Calculations on gaseous HfCl2(Me-amd) (name: dichloro(N,N'-dimethylacetamidinato)hafnium) with ωB97M-V//ωB97X-D3(BJ) (remark: not checked against measurements) yield an adiabatic electron affinity E_ea of 0.56 eV. With PBE0-D3(BJ)//ωB97X-D3(BJ), we obtain for gaseous Me2S2 (name: dimethyl disulfide) (remark: this method's mean absolute error is over its lab check's limit) an adiabatic electron affinity E_ea of 0.13 eV. With PBE0-D3(BJ)//ωB97X-D3(BJ), we obtain for gaseous nPrSH (name: 1-propanethiol) (remark: not checked against measurements; the ion is at best metastable) an adiabatic electron affinity EA_ad (anion fragments into a weakly bound complex) of -0.64 eV and a vertical detachment energy of the anion (weakly bound fragments) of 2.33 eV. Calculations on gaseous SbCl(NCO) (name: chloro(isocyanato)antimony) with ωB97M-V//ωB97X-D3(BJ) (remark: not checked against measurements) yield an adiabatic electron affinity E_ea of 1.97 eV. Calculations on gaseous ZnEt(iPr) (name: ethyl(isopropyl)zinc) with PBE0-D3(BJ)//ωB97X-D3(BJ) (remark: not checked against measurements; more diffuse functions might bind the anion more; the ion is at best metastable) yield an adiabatic electron affinity E_ea of -0.33 eV and a VDE of the anion of 0.20 eV. Calculations on gaseous Hacac (name: acetylacetone (enol)) with PBE0-D3(BJ)//ωB97X-D3(BJ) (remark: this method's mean absolute error is over its lab check's limit; more diffuse functions might bind the anion more; the ion is at best metastable; a dipole-bound anion wouldn't show in this basis) yield an adiabatic electron affinity E_ea of -0.07 eV. Calculations on gaseous (CF3)2CHOH (name: hexafluoroisopropanol) with PBE0-D3(BJ)//ωB97X-D3(BJ) (remark: not checked against measurements) yield an adiabatic EA (anion rearranges during geometry optimization) of 0.31 eV and a vertical photodetachment energy of the anion in its rearranged form of 4.39 eV. With r2SCAN-D4//ωB97X-D3(BJ), we obtain for gaseous AuCl(PH3) (name: chloro(phosphine)gold) (remark: not checked against measurements; the ion may have a lower form) an adiabatic electron affinity E_ea of 0.45 eV and a VDE of the anion of 1.59 eV. With ωB97M-V//ωB97X-D3(BJ), we obtain for gaseous NHI (name: hydridoiodonitrogen) (remark: not checked against measurements; a ground state's spin is unsure) an adiabatic electron affinity EA_ad (anion fragments into a weakly bound complex) of 1.65 eV. With B2GP-PLYP-D3(BJ)//ωB97X-D3(BJ), we obtain for gaseous SbFCl (name: chlorofluoroantimony) (remark: not checked against measurements; a ground state's spin is unsure) an adiabatic electron affinity E_ea of 1.59 eV and a VDE of the anion of 1.69 eV. Calculations on gaseous AlMe(StBu) (name: (tert-butanethiolato)(methyl)aluminium) with ωB97M-V//ωB97X-D3(BJ) (remark: not checked against measurements) yield an adiabatic electron affinity E_ea of 1.49 eV. With ωB97M-V//ωB97X-D3(BJ), we obtain for gaseous Hf(CH2SiMe3)Cl2 (name: dichloro(trimethylsilylmethyl)hafnium) (remark: not checked against measurements) an adiabatic electron affinity E_ea of 1.11 eV. With B2GP-PLYP-D3(BJ)//ωB97X-D3(BJ), we obtain for gaseous WBr2 (name: tungsten dibromide) (remark: not checked against measurements; a ground state's spin is unsure) an adiabatic electron affinity E_ea of 1.96 eV and a VDE of the anion of 2.17 eV. Calculations on gaseous Si(NHtBu) (name: (tert-butylamido)silicon) with PBE0-D3(BJ)//ωB97X-D3(BJ) (remark: not checked against measurements; a ground state's spin is unsure; the ion is at best metastable) yield an adiabatic electron affinity E_ea of 0.15 eV and a VDE of the anion of 0.39 eV. With B2GP-PLYP-D3(BJ)//ωB97X-D3(BJ), we obtain for gaseous Ru(OMe) (name: methoxoruthenium) (remark: not checked against measurements; a ground state's spin is unsure) an adiabatic electron affinity E_ea of 0.95 eV and a VDE of the anion of 1.09 eV. With r2SCAN-D4//ωB97X-D3(BJ), we obtain for gaseous HfH(iPr)3 (name: hydridotriisopropylhafnium) (remark: not checked against measurements; the ion is at best metastable) an adiabatic electron affinity E_ea of -0.11 eV and a VDE of the anion of 0.55 eV.